When Cr<sub>8</sub>Hf<sub>2</sub>NbTa (P-4m2) (SL with (m, n) = (1, 1)) is calculated with MACE-MPA-0 (machine-learned potential), the bulk modulus B<sub>0</sub> is 203 GPa.
We ran PET-MAD-S 1.6 (machine-learned potential) on Ge<sub>2</sub>Hf<sub>3</sub>NZr<sub>3</sub> (P-31m) (SL with (m, n) = (2, 2)) and found that its bulk modulus B<sub>0</sub> is 105 GPa.
When MnP<sub>2</sub>W (P6<sub>3</sub>/mmc) is calculated with PET-OMat-S (machine-learned potential), the bulk modulus B<sub>0</sub> is 166 GPa.
When ordered Rb0.5K0.5CuC2 (Pmmm) (2 + 2 superlattice) is calculated with PET-OMat-S (machine-learned potential), the bulk modulus B<sub>0</sub> is 31 GPa.
We ran MACE-MPA-0 (machine-learned potential) on Cu<sub>2</sub>Ga<sub>2</sub>HfZr (P-3m1) (SL with (m, n) = (1, 1)) and found that its bulk modulus B<sub>0</sub> is 115 GPa.
We ran PET-OMat-S (machine-learned potential) on Ba<sub>2</sub>BrCINP (Cm) (SL with (m, n) = (1, 1)) and found that its bulk modulus B<sub>0</sub> is 18 GPa.
When AsIn<sub>2</sub>Sb (P4/mmm) (SL with (m, n) = (1, 1)) is calculated with PBEsol, the bulk modulus B<sub>0</sub> is 62 GPa.
We ran PBEsol on GeRu<sub>2</sub>SiZr (P4/mmm) (SL with (m, n) = (1, 1)) and found that its bulk modulus B<sub>0</sub> is 193 GPa.